HSE06 run on (010)-oriented PbCs2SbH surface [P21/m, #11], 9.3 Å thick layer finished: theoretical band gap = 0.40 eV
r²SCAN run on SrCa2Zn2Ga7 [R-3m] finished: theoretical band gap = 0.00 eV